According to TPSS, ordered Si$_{0.625}$Ge$_{0.375}$ in P1, no. 1 has an electronic density of states near the Fermi level (within about 0.4 eV) of 0.151 states/eV per atom.